Simulation summary

At the r2SCAN linear response, Monte Carlo level, WMoCl6 (P312) shows an antiferromagnetic ordering temperature T_N from linear-response exchange parameters of 222 K.